GaIrTiZn (F-43m, No. 216)
functional: r²SCAN
calculated smallest direct gap: 0.740 eV

TiPdSi (P63mc)
functional: r2SCAN-L
density of states within about 0.2 eV of the Fermi level: 0.385 states/eV per atom

Sc<sub>2</sub>TeS (R3m, No. 160), -2% equibiaxial strain in (11-20)
functional: BEEF-vdW
calculated band gap: 0.00 eV

AgCsTe (P6<sub>3</sub>/mmc, No. 194)
functional: PBEsol
hole mass (harmonic mean over directions): 0.128 m_e
shear modulus (Hill average): 15.07 GPa
Young's modulus (Hill average): 38.10 GPa
elastic constant C11: 64.96 GPa
elastic constant C12: 29.68 GPa

GaIn<sub>5</sub>S<sub>8</sub> (I-4, No. 82), under 6 GPa pressure
functional: LDA
volume: 18.8 Å³ per atom

BaLu3 (P4/mmm)
functional: HSE06
density of states within about 0.2 eV of the Fermi level: 1.518 states/eV per atom
mean Fermi velocity: 2.358 10⁵ m/s

Zn<sub>5</sub>S<sub>2</sub>Se<sub>2</sub>Te (R3m, No. 160), +1.5% equibiaxial strain in (10-10)
functional: MACE-MPA-0 (machine-learned potential)
remark: without LO-TO splitting
highest zone-center phonon frequency: 295 cm⁻¹

In<sub>3</sub>TlH<sub>4</sub>S<sub>4</sub> (P1, No. 1)
functional: PBEsol
remark: doubtful: it includes the strain energy of another functional's geometry
formation energy: -0.28 eV per atom

clinosafflorite (cobalt diarsenide), uniaxial strain ∥ [010]: +1%
functional: PBEsol
energy relative to the unstrained cell: 1.525 meV/atom
uniaxial stress, positive in tension: 3.229 GPa

Tl2O2ClI (Pmm2), +1.2% biaxial strain in the (001) plane
functional: rVV10
volume: 24.5 Å³ per atom

chalcopyrite cadmium tin diarsenide (I-42d, No. 122)
functional: HISS
volume: 27.8 Å³ per atom

Ga<sub>2</sub>MoTi<sub>3</sub> (P4/mmm, No. 123)
functional: mBEEF
formation energy: -0.45 eV per atom